1. ordered Sn0.25Ge0.125Si0.625 (P1): PET-OMAD-S (machine-learned potential) longitudinal sound speed in the polycrystalline material 5.372 km s⁻¹, transverse sound velocity v_t of the polycrystalline aggregate 2.978 km s⁻¹, θ_D^el 344.7 K
2. CoPt, (11-20)-cut slab, ~8 Å slab cut parallel to the {110} planes of the cubic parent structure: r2SCAN meta-GGA DOS near E_F (about ±0.2 eV) 0.949 states/eV per atom, spin polarization near the Fermi level -73.30 %, largest atomic spin magnetic moment 2.192 μB
3. PdAu (R-3m), (11-20) surface, 5.7 Å film: CHGNet 0.3.0 (machine-learned potential) surface energy σ 0.82 J m⁻²
4. WO3 (P21/c), N dopant on an O site (site 3 of 3), N doping level: 4.17%: DFT (PBEsol) total spin magnetic moment of the cell 1 μB, largest atomic spin magnetic moment 0.420 μB
5. Al5InAs6 (Cm): PET-OMAD-S (machine-learned potential) volume per atom 23.7 Å³ per atom
6. MoReSe4 (C2/m), sheet, 2 layers: PBE+D3(BJ) mean nearest-neighbor separation 2.514 Å, thickness between the outermost atoms 9.974 Å, average layer-to-layer distance 6.403 Å
7. B2 CoAl (Pm-3m): DFT (PBEsol) DOS near E_F (about ±0.2 eV) 0.373 states/eV per atom
8. K4HgAsP (R3m): AM05 hole effective mass (harmonic mean over directions) 1.995 mₑ, Voigt–Reuss–Hill shear modulus 9.10 GPa, Hill-averaged Young's modulus 23.29 GPa, highest Γ-point phonon frequency of the simulation cell 332.2 cm-1, alloy formation enthalpy from the R-3m parent compounds K4HgAs2 and K4HgP2 0.932 meV atom⁻¹, Hill-averaged Poisson ratio 0.279
9. TaNbN2 (P-6m2), neutral O interstitial, 36-atom cell, from the pure elements: RPBE (remark: doubtful: it includes the strain energy of another functional's geometry) formation energy 1.97 eV
10. InGa5N6 (P3m1): r2SCANh computed largest gap near E_F 1.846 eV, computed highest occupied to lowest unoccupied eigenvalue gap 1.846 eV
11. Hg3Te2Br2 (I213), neutral vacant Br site, 28-atom supercell, referenced to the pure elements: PET-MAD-S 1.6 (machine-learned potential) formation energy 1.43 eV
12. ordered In0.75Ga0.25Se (Cm), atomically thin sheet, 1L: HSE06@PBE (remark: doubtful) conduction band minimum below the vacuum level 4.16 eV
13. Cs5Sr2Sb3 (I4/mmm), (100) surface, 11.7 Å film: r2SCAN meta-GGA valence band maximum below the vacuum level 1.99 eV
14. GeS (R3m), C dopant on a Ge site, 1-in-16 doping, with -3% equibiaxial strain parallel to (0001): HSE06 hybrid DFT computed largest gap near E_F 0.892 eV, computed highest occupied to lowest unoccupied eigenvalue gap 0.113 eV [expt.: undoped GeS (phase not stated): band gap 1.65 eV (direct)]
15. Ta2NbCN2 (Amm2), (010) surface, 4.6 Å film: DFT (PBE) surface energy σ 3.19 J m⁻²
16. ordered Cr2S1.5Se1.5 (R3), neutral vacant Cr site (site 1 of 4), cell size N_atoms = 30: r2SCAN meta-GGA average outward displacement of the defect's nearest neighbors 0.026 Å, maximum host-atom displacement 0.095 Å